Crystal & Theory & Remark & Result \\
\hline
two-layer CuC2NH2Br slab & r2SCAN+rVV10 & this method failed a lab check: normal stiffness & out-of-plane interlayer stiffness 47.4 GPa/nm \\
two-layer Sb2Te3 slab & r2SCAN+rVV10 & - & out-of-plane interlayer stiffness 35.1 GPa/nm; k_s 17.4 GPa/nm; interlayer distance between facing atomic planes 2.99 angstrom \\
two-layer NiPS3 slab & r2SCAN+rVV10 & - & out-of-plane interlayer stiffness 58.2 GPa/nm; k_s 14.1 GPa/nm; interlayer distance between facing atomic planes 3.30 angstrom \\
two-layer SiTe2 slab & r2SCAN+rVV10 & - & out-of-plane interlayer stiffness 46.3 GPa/nm; k_s 12.2 GPa/nm; interlayer distance between facing atomic planes 3.55 angstrom \\
two-layer AlGeTe3 slab & r2SCAN+rVV10 & - & out-of-plane interlayer stiffness 39.3 GPa/nm; k_s 9.03 GPa/nm; interlayer distance between facing atomic planes 3.64 angstrom \\
bilayer Ca(OH)2 & r2SCAN+rVV10 & this method failed a lab check: normal stiffness & out-of-plane interlayer stiffness 118 GPa/nm \\
two-layer AlO(OH) slab & r2SCAN+rVV10 & this method failed a lab check: normal stiffness & out-of-plane interlayer stiffness 243 GPa/nm \\
bilayer Mo6AgTe6 & r2SCAN+rVV10 & - & out-of-plane interlayer stiffness 43.5 GPa/nm; k_s 18.5 GPa/nm; interlayer distance between facing atomic planes 1.44 angstrom \\
two-layer ZrTeS slab & r2SCAN+rVV10 & - & out-of-plane interlayer stiffness 52.9 GPa/nm; k_s 15.6 GPa/nm; interlayer distance between facing atomic planes 3.20 angstrom \\
bilayer Nb2Te6I & r2SCAN+rVV10 & - & out-of-plane interlayer stiffness 45.3 GPa/nm; k_s 15.2 GPa/nm; interlayer distance between facing atomic planes 1.62 angstrom \\
bilayer BaSnF4 & r2SCAN+rVV10 & this method failed a lab check: normal stiffness & out-of-plane interlayer stiffness 37.8 GPa/nm \\
two-layer ThTe2Br2 slab & r2SCAN+rVV10 & - & out-of-plane interlayer stiffness 34.1 GPa/nm; k_s 13.5 GPa/nm; interlayer distance between facing atomic planes 1.97 angstrom \\
two-layer SiSb2Te4 slab & r2SCAN+rVV10 & - & out-of-plane interlayer stiffness 34.0 GPa/nm; k_s 10.4 GPa/nm; interlayer distance between facing atomic planes 3.01 angstrom \\
two-layer WAg2S4 slab & r2SCAN+rVV10 & - & out-of-plane interlayer stiffness 44.4 GPa/nm; k_s 13.0 GPa/nm; interlayer distance between facing atomic planes 2.54 angstrom \\
bilayer YI3 & r2SCAN+rVV10 & this method failed a lab check: normal stiffness & out-of-plane interlayer stiffness 31.8 GPa/nm \\
two-layer HfGeTe4 slab & r2SCAN+rVV10 & - & out-of-plane interlayer stiffness 40.7 GPa/nm; k_s 24.7 GPa/nm; interlayer distance between facing atomic planes 0.647 angstrom \\